DFT results

W(100) slab, initially bare, with F surface coverage of 20.0 atoms per square nanometre, 0.80 nm² surface cell; r2SCAN+rVV10 (remark: a rebuilt layer, which a real surface needn't reach; from a provisional projection; r2SCAN+rVV10's magnetism here may be an artefact); back-bond strength as mean ICOHP before modification, W–W bonds that stay intact at surface W bonding to 3 added F -2.54 eV; average back-bond ICOHP to W after surface modification (unbroken bonds, surface W with 3 added F) -2.08 eV